Computed values

Within HSE06 on r²SCAN geometries, an ordered alloy with Ca on 1 of 8 Al sites in AlN [P63mc] (wurtzite structure, neutral Al7CaN8 cell of symmetry Cm, in shear on (10-10) along [-12-10], other stresses relaxed) (remark: the cell distorts with no load, and only one orientation of that was followed; on a coarse k-mesh that may miss the band edges) is found to have a band gap (from the highest filled to the lowest empty level, so zero if the guest adds carriers, at r2SCAN's highest stress) of 1.28 eV. Within HSE06 on r²SCAN geometries, an In atom (neighbours O at 2.15, 2.17, 2.27 and 2.37 Å; nearest metal Zn at 2.95 Å; 2.23 Å from the defect) with the most spin in its sphere at an O vacancy holding one H (charge 0; as H on metal; the missing O was bonded to 2 In, 1 Ga and 1 Zn; nearest metals Ga at 2.1 Å, In at 2.2 Å, Zn at 2.3 Å, In at 2.3 Å and Zn at 3.3 Å) in a-InGaZnO4 (remark: a learned potential made the glass; the structure isn't a minimum in HSE06; it may ionize in a larger cell; this form is never the stable one in HSE06) is found to have a net s spin on the atom (in its PAW sphere) of 0.244 electrons, a net p spin on the atom (in its PAW sphere) of 0.077 electrons and a net d spin on the atom (in its PAW sphere) of 0.002 electrons. Within optB88-vdW//rev-vdW-DF2, the conversion of adsorbed HCOOH and adsorbed iodine into adsorbed HCOO and adsorbed HI on Mo(110) (remark: the same calculation in rev-vdW-DF2 missed its lab check) is found to have an activation barrier from the separately adsorbed reactants of 1.33 eV. LuZn2 [Imma, no. 74] (r2SCAN-relaxed structure, a < b < c) was studied in r²SCAN + spin-orbit coupling + Boltzmann transport with a constant mean free path (remark: not checked against measurements), where its transverse orbital magnetoresistance Δρ/ρ (averaged over three axes, with field times mean free path at 100 T nm) equals 1.1 %, its transverse orbital magnetoresistance Δρ/ρ (averaged over three axes, with field times mean free path at 1000 T nm) equals 27 %, its longitudinal orbital magnetoresistance Δρ/ρ (averaged over three axes, with field times mean free path at 100 T nm) equals 0.41 % and its longitudinal orbital magnetoresistance Δρ/ρ (averaged over three axes, with field times mean free path at 1000 T nm) equals 9.9 %. scandium-doped wurtzite GaN (50% of cation sites) with dopants filling consecutive basal planes in turn (Ga24Sc24N48 cell at its equilibrium lattice parameters) was studied in r²SCAN+rVV10, where its mean Bader charge of Sc equals 1.86 e, its mean Bader charge of Ga equals 1.63 e and its mean Bader charge of N equals -1.75 e. Within RPBE//r²SCAN+rVV10, the removal of one surface atom as GaF3(g) on rearranged form of fluorinated β-Ga2O3(010), with terminal F and bridging F, after adsorbing 5.8 HF per nm² (1.37 nm² cell) (remark: not checked against measurements; a rebuilt layer, which a real surface needn't reach; an upper bound) is found to have a removal energy (at the easiest site found, with any ligands taken from the surface) of 1.39 eV. Within a collision-limit estimate on CCSD(T)//PBE0-D3(BJ), the gas-phase reaction [Ga(OH)]2 → 2 Ga(OH) (remark: not checked against measurements) is found to have a log10 of an upper bound on the high-pressure rate constant in s⁻¹ (200 °C) of 5.7, a log10 of an upper bound on the high-pressure rate constant in s⁻¹ (300 °C) of 7.8 and a log10 of an upper bound on the high-pressure rate constant in s⁻¹ (400 °C) of 9.3. Within transition-state theory on optB88-vdW//r²SCAN+rVV10, the reaction [C7H5O2]* + MoCl5 → Cl* + [C7H5O2]MoCl4 at a full inhibitor layer of benzoic acid (bound by PhCOOH + NH2* → C7H5O2* + NH3; 4.3 per nm²), less one molecule per cell, on a-Si3N4 slab terminated by NH2 (4.3 nm⁻²) and NH (4.3 nm⁻²) (cell footprint 1.16 nm², gas pressure set to 10 Pa) (remark: not checked against measurements; its edge-sharing tetrahedra may be unusually reactive; one patch of a glass that a learned potential made; the slab has a lower form; with estimated vibrations) is found to have a log10 of the net rate per site in s⁻¹, ignoring competing reactions (250 °C) of -15.0, a log10 of the net rate per site in s⁻¹, ignoring competing reactions (400 °C) of -12.1 and a log10 of the net rate per site in s⁻¹, ignoring competing reactions (550 °C) of -10.2. CoCp2 adsorbed on amorphous HfO2 with 6.7 OH per nm² (intact molecule, surface coverage 0.84 nm^-2) was studied in r²SCAN+rVV10 (remark: one small patch, and a learned potential made the glass), where its shortest nonbonded distance from adsorbate H to surface Hf equals 3.14 Å, its largest change in Co-C bond length on adsorption equals 0.066 Å and its largest change in C-C bond length on adsorption equals 0.034 Å. Within harmonic transition-state theory on RPBE//rev-vdW-DF2, the reaction Ti(cyclo[CCHCHCHCH])Cl3* → TiCl3* + cyclo[CCHCHCHCH]* on Al-terminated γ-TiAl(110) (remark: may include the slab's own magnetism) is found to have a log10 of the backward rate constant in s⁻¹ (300 °C, per site at unit coverages) of 13.0. Within PBEsol + Boltzmann transport with a constant mean free path, α-BaAl2Ge2 (at the r2SCAN equilibrium geometry, lattice constants ordered b < a < c) (remark: not checked against measurements) is found to have a transverse orbital magnetoresistance Δρ/ρ (averaged over three axes, with field times mean free path at 100 T nm) of 3.4 %, a transverse orbital magnetoresistance Δρ/ρ (averaged over three axes, with field times mean free path at 1000 T nm) of 160 %, a longitudinal orbital magnetoresistance Δρ/ρ (averaged over three axes, with field times mean free path at 100 T nm) of 1.1 % and a longitudinal orbital magnetoresistance Δρ/ρ (averaged over three axes, with field times mean free path at 1000 T nm) of 19 %. The point defect Fe_{Al} in zincblende aluminium antimonide was studied in r²SCAN+rVV10 with HSE06 band edges (remark: spin-orbit coupling matters here, and is left out; less sure for a partly filled d or f shell; this method missed its lab check), where its transition level above valence band (0/-1) equals 0.77 eV and its transition level below conduction band (0/-1) equals 0.98 eV. interstitial O near the interface of amorphous HfO2 on amorphous InGaZnO4 (1.8 Å into the amorphous HfO2 from interface 1, bonded to 3 Hf at charge +2, bonded to 1 Ga + 2 Hf + 1 In at charge -2) was studied in HSE06 hybrid DFT (remark: one site in one model; a metastable level; the defect moves or rebonds away from this site; its depth differs with its charge; this method missed its lab check; includes rebonding), where its mass-weighted displacement ΔQ between the charge states (-1/-2) equals 32.1 amu^½ Å. the conversion of adsorbed CH3C(N)CH2O and adsorbed oxygen into adsorbed CH3C(N)CHO and adsorbed OH on Cu(111) was studied in optB88-vdW//rev-vdW-DF2 (remark: the same calculation in rev-vdW-DF2 missed its lab check), where its activation barrier from the separately adsorbed reactants equals 0.75 eV. Mn substituting for Cu at the coincidence interface of Al-terminated θ-CuAl2(001) with O-terminated α-quartz SiO2(0001) (one solute per 1.08 nm² of interface, lattice-matched at 3:5 surface cells with a 15° twist, mismatch strain of 3.5% and -0.4% taken up by SiO2) was studied in RPBE (remark: not checked against measurements; an idealized interface, with no sites tried inside the SiO2; the partner has distorted), where its segregation energy from a substitutional site in bulk CuAl2 (negative if bound) (most stable site) equals -0.17 eV. Within rev-vdW-DF2, the band of the O-H stretch of hydrogen-bonded OH bonded to Si (the highest in wavenumber of 3 such; one mode per cell) at the reacting site before the step O-H* + O-Hf(C5H5)(NMe2)2* → (O)2Hf(C5H5)(NMe2)* + HNMe2 (earlier: HfCp(NMe2)3 binds at O-H and loses NMe2 as HNMe2) on amorphous SiO2 with 4.1 OH per nm² (1.5 nm² cell) (remark: one small patch, and a learned potential made the glass) is found to have a mean length of the stretching bonds of 0.989 Å.